Computed values

DFT (PBE) predicts that tetragonal Ni2Fe (0 0 1) (I4/mmm, tetragonal) (15.9 Å thick film) has an E_surf of 2.11 J m⁻².
MACE-MPA-0 (machine-learned potential) gives B3 aluminium phosphide a cell volume per atom of 20.7 Å³/atom.
RPBE gives tetragonal TiZrS2 (1 1 0) (P4mm, tetragonal) (4.9 Å thick film) a density of states N(E) averaged over approximately E_F ± 0.2 eV of 0.658 states/eV per atom.
PET-OMAD-S (machine-learned potential) predicts that tetragonal Si5C (I-4m2, tetragonal) has a cell volume per atom of 16.3 Å³/atom.
MACE-MPA-0 (machine-learned potential) gives a neutral O vacancy (6-fold site) in Ba2PbTiO6 (P4mm) (40-atom cell, from the pure elements) a formation enthalpy of 2.07 eV.
PET-OMAD-S+D3(BJ) (machine-learned potential) predicts that monoclinic Cd5Se2Te3 (Cm, monoclinic) has a cell volume per atom of 30.5 Å³/atom.
DFT (PBEsol) predicts that a neutral indium-on-arsenic antisite defect (next to 4 In) in rhombohedral AlGaIn2As4 (R3m, rhombohedral) (supercell size: 32 atoms) (remark: doubtful) has a total magnetic moment per cell of 0.192 Bohr magnetons and a highest spin moment of any atom of 0.015 Bohr magnetons.
DFT (PBEsol) gives a neutral native gold interstitial in rhombohedral Au4Th3 (R-3, rhombohedral) (supercell size: 28 atoms) a density of states N(E) averaged over approximately E_F ± 0.4 eV of 0.818 states/eV per atom.
rev-vdW-DF2 gives Nb2W2Se5Te3 (P3m1) a density of states N(E) averaged over approximately E_F ± 0.4 eV of 0.436 states/eV per atom.
r2SCAN+D3(BJ) predicts that rocksalt magnesium sulphide (1 1 0) (Fm-3m, cubic) (5.5 Å thick film) has a VBM depth below vacuum of 4.86 eV.
r2SCAN+D4 predicts that a sheet of Sb2Te3 (Pnma) (1 layer) has a VBM depth below vacuum of 4.95 eV.
HSE06@PBE gives a neutral indium-on-gallium antisite defect (site 1 of 2) in rhombohedral AlGa2InS6 (R3, rhombohedral) (supercell size: 30 atoms) a calculated width of the largest electronic gap close to E_F of 2.222 eV and a calculated E_LUMO − E_HOMO of 2.222 eV.
DFT (PBEsol) predicts that a neutral aluminum-site vacancy (6-fold site) in trigonal Al3Pt2 (P-3m1, trigonal) (Pt-rich limit, 30-atom supercell) has a formation enthalpy of 0.80 eV.
DFT (PBE) gives the (10-10) surface of trigonal potassium aluminium molybdate (KAlMo2O8) (P-3m1, trigonal) (9.7 Å thick film) an E_surf of 1.90 J m⁻².
DFT-LDA predicts that V substituting for Zr (8-fold site) in Zr3GeO8 (I-42m) (1 in 6) (remark: doubtful: it includes the strain energy of another functional's geometry) has a substitution energy E_sub of 5.09 eV.
r2SCAN meta-GGA predicts that In substituting for Sn in bct Sn (I4/mmm) (1 in 32) has a density of states N(E) averaged over approximately E_F ± 0.4 eV of 0.513 states/eV per atom.